formula & space group & functional & remark & phonon-limited resistivity at 300 K [μΩ cm] \\
\hline
Ti$_6$PtAl & Pm$\bar{3}$, no. 200 & DFT-PBEsol & doubtful & 91.0 \\
Y$_2$CoZnC & P4/mmm, no. 123 & DFT-r2SCAN & - & 29.2 \\
Au$_2$InSn$_3$ & P$\bar{4}$m2, no. 115 & DFT-r2SCAN & - & 21.2 \\
Nb$_3$Rh & Pm$\bar{3}$n, no. 223 & DFT-PBEsol & - & 50.2 \\